Simulation summary

Q: What does r2SCAN give for NaEu(SO4)2 (P21/m)?
A: The calculated bandgap is 0.41 eV.

Task: estimate the r2SCAN result for Ca2RhIrZn (Imm2).
Answer: mean-field estimate of the ordering temperature 197 K, TCW 196 K and magnon band width 603 meV

Q: What does r²SCAN+U give for Ba2CuMn2F14 (C2/c)?
A: The atomic volume is 14.3 A^3/atom.

Q: What does r2SCAN give for Mn3Fe (I4/mmm)?
A: The imaginary part of the interband dielectric function at 3 eV is 19 and the imaginary part of the interband dielectric function at 5 eV is 6.8.

Q: What does r2SCAN give for V2MoFe (P4/mmm)?
A: The minimum vanadium–iron bond distance d_min is 2.60 angstrom and the minimum vanadium–molybdenum bond distance d_min is 2.60 angstrom.

Q: What does r2SCAN give for Mn2MoAl (P4/mmm)?
A: The real part of the relative permittivity at 633 nm is 9.5 and the ε″(633 nm) is 18.

Q: What does r2SCAN give for Nb3Pt2N (P4_132)?
A: The imaginary part of the interband dielectric function at 3 eV is 18 and the imaginary part of the interband dielectric function at 5 eV is 10.

Q: What does r²SCAN+rVV10 give for LaYBi (I4/mmm)?
A: The bare intraband plasma frequency ħω_p is 3.30 eV, the lowest principal unscreened plasma frequency is 1.87 eV, the energy of the lowest plasmon mode is 12.30 eV, the solar-weighted absorptance of an optically thick sample is 50 %, the fraction of daylight transmitted by a 10-nm-thick film is 34 % and the hyperbolic window width is 0.00 eV.